crystal; symmetry; method; result; experiment
Cu3KO4; P4/mmm; r2SCAN+U; "calculated density 4.23 g/cm^3; decomposition energy (negative if stable) 42 meV atom⁻¹"; -
Be2B3C2N7; P1; rev-vdW-DF2; "calculated density 2.28 g/cm^3; decomposition energy (negative if stable) 1 meV atom⁻¹"; -
InTe3; Im-3m; r2SCAN+rVV10; "calculated density 6.69 g/cm^3; decomposition energy (negative if stable) 130 meV atom⁻¹; E_coh per atom 2.68 eV per atom; N(EF) 0.55 per eV per atom"; -
ThB4; P4/mbm; DFT (r2SCAN); "calculated density 8.42 g/cm^3; decomposition energy (negative if stable) -137 meV atom⁻¹; E_coh per atom 6.79 eV per atom; N(EF) 0.21 per eV per atom"; density 8.45 g/cm³ (tetragonal), cohesive energy 6.38 eV per atom (tetragonal, atomization energy from thermochemical data at 298 K)
ZnAs2; P41212; DFT (r2SCAN); "calculated density 5.11 g/cm^3; E_coh per atom 2.62 eV per atom"; ZnAs2 (orthorhombic): density 5.08 g/cm³
wurtzite BeS; -; r2SCAN+rVV10; "calculated density 2.37 g/cm^3; decomposition energy (negative if stable) 8 meV atom⁻¹; E_coh per atom 4.71 eV per atom"; "BeS (F-43m): cohesive energy 200 kcal/mol (four-coordinate structure); BeS (ZnS type, F-43m): density 2.36 g/cm³"
NiCdO3; R-3; r2SCAN+U; "calculated density 6.70 g/cm^3; decomposition energy (negative if stable) 79 meV atom⁻¹"; -
TaFeBiNaO6; R3; r2SCAN+U; "calculated density 7.69 g/cm^3; decomposition energy (negative if stable) 54 meV atom⁻¹"; -
MoGa6O12; R-3; DFT (r2SCAN); "calculated density 6.20 g/cm^3; E_coh per atom 4.93 eV per atom"; -
BaRbSb; Pnma; DFT (r2SCAN); "calculated density 4.15 g/cm^3; decomposition energy (negative if stable) 6 meV atom⁻¹; E_coh per atom 2.77 eV per atom"; -
alpha-PbO2-type SnO2; Pbcn; DFT (r2SCAN); "calculated density 7.03 g/cm^3; E_coh per atom 4.83 eV per atom"; "SnO2 (P42/mnm): cohesive energy 1381.1 kJ/mol (atomisation enthalpy at 298 K); SnO2 (tetragonal, hexagonal or orthorhombic): density 6.95 g/cm³"
Hf3CdN4; Pm-3m; DFT (r2SCAN); "calculated density 12.22 g/cm^3; decomposition energy (negative if stable) 298 meV atom⁻¹; E_coh per atom 6.26 eV per atom; N(EF) 0.16 per eV per atom"; -
Ba2C12HF; P-6m2; DFT (r2SCAN); "calculated density 3.98 g/cm^3; decomposition energy (negative if stable) 7 meV atom⁻¹; E_coh per atom 6.68 eV per atom; N(EF) 0.18 per eV per atom"; -
AlCrSi; I4mm; DFT (r2SCAN); "calculated density 4.65 g/cm^3; decomposition energy (negative if stable) 93 meV atom⁻¹; E_coh per atom 4.06 eV per atom; N(EF) 0.33 per eV per atom"; -
Tl3SbS3; R3m; r2SCAN+rVV10; "calculated density 7.13 g/cm^3; decomposition energy (negative if stable) -8 meV atom⁻¹; E_coh per atom 3.15 eV per atom"; -
CdCs2GeTe4; Fddd; r2SCAN+rVV10; "calculated density 4.92 g/cm^3; decomposition energy (negative if stable) -5 meV atom⁻¹; E_coh per atom 2.88 eV per atom"; -
Mg2SrSi2; I4/mmm; r2SCANh; "calculated density 2.84 g/cm^3; decomposition energy (negative if stable) -5 meV atom⁻¹"; -
Sc3ZrTc8; P3m1; DFT (r2SCAN); "calculated density 8.30 g/cm^3; decomposition energy (negative if stable) 0 meV atom⁻¹; E_coh per atom 5.99 eV per atom; N(EF) 1.06 per eV per atom"; -
Sn3PbO8; R-3; r2SCAN+rVV10; "calculated density 8.39 g/cm^3; decomposition energy (negative if stable) 71 meV atom⁻¹; E_coh per atom 4.68 eV per atom"; -
α-MgCl2; R-3m; r2SCAN+rVV10; "calculated density 2.38 g/cm^3; decomposition energy (negative if stable) -1445 meV atom⁻¹; E_coh per atom 3.71 eV per atom"; density 2.33 g/cm³ (298 K), cohesive energy 1032.4 kJ/mol (enthalpy of atomisation at 298 K)
Sn8Pd9Mg8; F-43m; DFT (r2SCAN); "calculated density 6.93 g/cm^3; decomposition energy (negative if stable) -5 meV atom⁻¹; E_coh per atom 3.63 eV per atom; N(EF) 0.45 per eV per atom"; -
GaAlH4SeSBrCl5; P1; r2SCAN+rVV10; "calculated density 2.57 g/cm^3; decomposition energy (negative if stable) -15 meV atom⁻¹; E_coh per atom 3.09 eV per atom"; -
ordered NiIn0.5Ga0.5; Pmm2; DFT (r2SCAN); "calculated density 8.16 g/cm^3; decomposition energy (negative if stable) 14 meV atom⁻¹; E_coh per atom 3.92 eV per atom; N(EF) 0.44 per eV per atom"; -
K2Cu3S2Br; R-3m; r2SCAN+rVV10; "calculated density 3.33 g/cm^3; decomposition energy (negative if stable) 30 meV atom⁻¹; E_coh per atom 3.64 eV per atom"; -